formula; symmetry; case; functional; remark; net magnetic moment of the simulation cell (spin only) [μB]; maximum site-projected spin moment [μB]
cubic silver tetracyanoborate; P4̄3m, cubic; Te_B defect, 1 in 4; r2SCAN+D3(BJ)-ATM; -; 1; 0.206
wurtz-stannite Cu₂HgSiS₄; -; Co_Hg defect, 1 in 4; DFT-LDA; -; 3.002; 2.076
monoclinic Nb₅CrCN₅; Pm, monoclinic; Ti_Nb defect (site 2 of 5), 1 in 10; HISS; not the ground state; 5.937; 3.104
alpha-quartz germanium oxide; P3₁21, trigonal; Ge-site vanadium, 1 in 9; SCAN; -; 1; 0.922